Calculated properties

[r²SCAN+D3(BJ)] C6H4Br2O2Se (space group #7): distance from oxygen to the closest atom in its first coordination shell = 1.354 angstrom, maximum distance from O to its first-shell neighbors = 1.445 angstrom
[MACE-MPA-0 (machine-learned potential)] NiAs-type IrSn (space group P63/mmc): elastic constant C44 = 91.45 GPa, Poisson's ratio (Hill) = 0.352, longitudinal sound velocity v_l (polycrystalline) = 4.320 km s⁻¹, transverse acoustic velocity v_T in polycrystalline form = 2.063 km s⁻¹, Debye characteristic temperature from elastic data = 254.7 K
[PET-OMAD-S (machine-learned potential)] Li-Au-Al compound LiAu2Al (space group #225), in the ZrAu2Al lattice: polycrystalline shear modulus in the Voigt-Reuss-Hill approximation = 17.06 GPa, polycrystalline Young's modulus (Hill) = 45.27 GPa, elastic constant C11 = 55.99 GPa, elastic constant C12 = 37.27 GPa, elastic constant C44 = 25.49 GPa, Poisson's ratio (Hill) = 0.327
[r2SCAN] Sr6AgIn (space group I4/mmm), +0.75% uniaxial strain along [110]: atomic volume = 43.8 Å^3/atom
[TASK] Al3InN4 (space group Pm-3m): 50th-percentile optical transition energy = 10.14 eV
[r2SCAN] ZnGaNO (space group Pca21), +3% uniaxial strain along [100]: unit-cell parameter a = 5.740 angstrom, unit-cell parameter b = 6.351 angstrom, unit cell dimension c = 5.185 angstrom, D_calc = 5.801 g/cc, mean nearest-neighbour (NN) spacing = 1.943 angstrom, distance from gallium to the closest atom in its first coordination shell = 1.924 angstrom
[mBEEF] HfSn3S5Te3 (space group #156) (remark: doubtful: it includes the strain energy of another functional's geometry): formation energy from the elements = -0.49 eV atom⁻¹
[LDA] ordered ZnS0.8Te0.2 (space group #82): calculated E_g (direct) = 2.073 eV
[PET-OMat-S (machine-learned potential)] titanium niobium nitride (TiNbN) (space group #129): lowest ω_opt(Γ) (< 0 if imaginary) = 127.0 cm⁻¹
[PBEsol] magnesium cobalt palladium boride (MgCoPd2B) (space group #123): formation energy from the elements = -0.34 eV atom⁻¹
[r2SCAN] ordered CdS0.8Se0.2 (space group #160), (0001)-plane biaxial strain: +0.5%: hole effective mass m_h* harmonically averaged over directions = 0.396 m_0, strain-induced change in total energy = 0.261 meV atom⁻¹, mean in-plane stress σ_∥ (positive = tensile) = 0.476 GPa
[PET-MAD-S 1.6 (machine-learned potential)] Rb2LiNF6 (space group #225): formation energy from the elements = -1.72 eV atom⁻¹